Simulation summary

crystal	space group	system	functional	result
ordered Ge0.3Si0.7	Cm	-1.6% uniaxial deformation along [010]	HSE06@PBE	theoretical minimum direct energy gap 1.247 eV
MnFeNi6	P4/mmm	-	revTPSS	net magnetic moment μ 1.3 Bohr magnetons per atom